First-principles data

NaVS2F2 [P21/m]
functional: DFT-r2SCAN
shortest V–F bond length: 1.85 Å
shortest Na–F bond length: 2.21 Å
shortest V–S bond length: 2.28 Å
nearest-neighbour spacing d(S–S): 2.42 Å